Computed values

According to PBEsol, Ag2HgSiSe2Te2 (Cm, No. 8) (Cm order with 50% unlike pairs) has a V/N of 28 Å^3/atom. According to PET-OMat-S (machine-learned potential), Hf2OsSi2 (C2/m, No. 12) (remark: without LO-TO splitting) has a top zone-centre optical mode of 448 cm-1.